DFT results

antiperovskite La$_{3}$InC, (100) surface plane, LaIn termination above La$_{2}$C and, on the other side, La$_{2}$C termination above LaIn
functional: DFT-r2SCAN
mean surface energy: 0.76 J/m²
mean tensile surface stress averaged over directions: 1.2 N/m

SrAg$_{2}$Ge$_{2}$ (I4/mmm), (001) surface plane, Ge termination above Sr and, on the other side, 2 Ag termination above Ge
functional: DFT-r2SCAN
mean surface energy: 1.04 J/m²
mean tensile surface stress averaged over directions: -0.3 N/m

Fe$_{2}$CoAl (Immm), (011) surface plane, Fe termination above Co and, on the other side, Al termination above Fe
functional: DFT-r2SCAN
mean surface energy: 2.49 J/m²
mean tensile surface stress averaged over directions: 2.1 N/m

TeSe$_{5}$ (C2), (100) surface plane, 2 Se termination above TeSe
functional: r2SCAN+rVV10
mean surface energy: 0.19 J/m²
mean tensile surface stress averaged over directions: 0.3 N/m

Ag$_{2}$MgGaF$_{7}$ weberite, (013) surface plane, 2 F termination above F and Ag$_{3}$Ga and, on the other side, 2 F termination above F and F
functional: DFT-r2SCAN
mean surface energy: 0.60 J/m²
filled surface states above valence top: 0.66 eV
mean tensile surface stress averaged over directions: 0.6 N/m

YPd$_{2}$GeSi (I4mm), (101) surface plane, Y termination above Pd and, on the other side, Pd termination above Si
functional: DFT-r2SCAN
mean surface energy: 1.51 J/m²
mean tensile surface stress averaged over directions: 0.6 N/m

η-W$_{6}$Fe$_{6}$C, (100) surface plane, 2 Fe termination above 2 Fe and W and, on the other side, 2 Fe termination above W
functional: DFT-r2SCAN
mean surface energy: 2.84 J/m²
mean tensile surface stress averaged over directions: 3.7 N/m

Sr$_{4}$CaO$_{5}$ (I4/m), (110) surface plane, SrO termination above CaO and, on the other side, SrO termination above SrO
functional: DFT-r2SCAN
mean surface energy: 0.95 J/m²
filled surface states above valence top: 0.29 eV
empty surface states below conduction bottom: 0.83 eV
mean tensile surface stress averaged over directions: 0.8 N/m

Ca$_{5}$Pd$_{2}$Au (I4/mcm), (110) surface plane, Ca$_{4}$Pd$_{2}$ termination above Pd and, on the other side, Pd termination above 2 Ca
functional: DFT-r2SCAN
mean surface energy: 0.82 J/m²
mean tensile surface stress averaged over directions: 0.2 N/m

GaSi$_{64}$ (P$\bar{4}$3m), (100) surface plane, Si (out of 8 Si) termination above 8 Si, 8 Si, 8 Si, 8 Si, 8 Si and 8 Si and, on the other side, 7 Si (out of 8 Si) termination above GaSi$_{8}$, 8 Si and 8 Si
functional: DFT-r2SCAN
mean surface energy: 1.35 J/m²
mean tensile surface stress averaged over directions: 0.9 N/m

Ta$_{6}$Fe$_{7}$ (R$\bar{3}$m), (0001) surface plane, 3 Fe termination above Ta and, on the other side, Ta termination above Fe
functional: DFT-r2SCAN
mean surface energy: 2.90 J/m²
mean tensile surface stress averaged over directions: 1.8 N/m

Y$_{4}$Pd$_{3}$Ge (Pmm2), (001) surface plane, Y termination above Pd, Pd, Y and Y and, on the other side, Y termination above Pd and Ge
functional: DFT-r2SCAN
mean surface energy: 1.00 J/m²
mean tensile surface stress averaged over directions: 1.4 N/m

HfTiCu$_{2}$Sn$_{4}$ (P4mm), (100) surface plane, TiCuSn$_{2}$ termination above HfCuSn$_{2}$ and, on the other side, HfCuSn$_{2}$ termination above TiCuSn$_{2}$
functional: DFT-r2SCAN
mean surface energy: 1.21 J/m²
mean tensile surface stress averaged over directions: 2.2 N/m

La$_{2}$MgTe$_{4}$ (I$\bar{4}$2d), (101) surface plane, half a plane of La termination above Te
functional: r2SCAN+rVV10
mean surface energy: 0.54 J/m²
mean tensile surface stress averaged over directions: 0.2 N/m

SmCu4Ag (F-43m, #216), (100) surface, outermost layer half a plane of Cu, subsurface Ag and, on the other side, outermost layer half a plane of Cu, subsurface Sm
functional: DFT-r2SCAN
mean surface energy: 1.46 J/m²
mean tensile surface stress averaged over directions: 1.2 N/m

AgInSe$_{2}$ (P3m1), (10$\bar{1}$0) surface plane, half a plane of InSe termination above AgSe
functional: r2SCAN+rVV10
mean surface energy: 0.33 J/m²
mean tensile surface stress averaged over directions: 0.3 N/m

anti-Th3P4-type La$_{4}$Sb$_{3}$, (100) surface plane, half a plane of La termination above Sb and, on the other side, half a plane of La termination above 2 Sb
functional: r2SCAN+rVV10
mean surface energy: 1.01 J/m²
mean tensile surface stress averaged over directions: 0.3 N/m

L12 ZrRh$_{3}$ (Pm$\bar{3}$m), (110) surface plane, ZrRh termination above 2 Rh and, on the other side, 2 Rh termination above ZrRh
functional: DFT-r2SCAN
mean surface energy: 2.44 J/m²
mean tensile surface stress averaged over directions: 1.8 N/m

Ba5SrMg4 (P4/mmm), (100) surface, ending in SrMg4 over 5 Ba and, on the other side, ending in 5 Ba over SrMg4
functional: DFT-r2SCAN
mean surface energy: 0.50 J/m²
mean tensile surface stress averaged over directions: 0.3 N/m

NbRhSb (F$\bar{4}$3m), (100) surface plane, Rh termination above NbSb and, on the other side, NbSb termination above Rh
functional: DFT-r2SCAN
mean surface energy: 1.33 J/m²
mean tensile surface stress averaged over directions: -0.2 N/m

Zr$_{6}$CON (P4$_{2}$nm), (101) surface plane, Zr termination above O, Zr, Zr and C and, on the other side, Zr termination above N, Zr, Zr and C
functional: DFT-r2SCAN
mean surface energy: 2.01 J/m²
mean tensile surface stress averaged over directions: 1.7 N/m

ZnInAsTe (R3m), (10$\bar{1}$1) surface plane, Te termination above In and, on the other side, Zn termination above As
functional: r2SCAN+rVV10
mean surface energy: 0.80 J/m²
mean tensile surface stress averaged over directions: 0.2 N/m

MgAg$_{2}$Ga (Fm$\bar{3}$m), (100) surface plane, 2 Ag termination above MgGa and, on the other side, MgGa termination above 2 Ag
functional: DFT-r2SCAN
mean surface energy: 1.04 J/m²
mean tensile surface stress averaged over directions: 1.6 N/m

RhPb (P6/mmm), (10-10) surface, ending in RhPb over Pb and, on the other side, ending in Pb over 2 Rh
functional: DFT-r2SCAN
mean surface energy: 1.07 J/m²
mean tensile surface stress averaged over directions: 0.6 N/m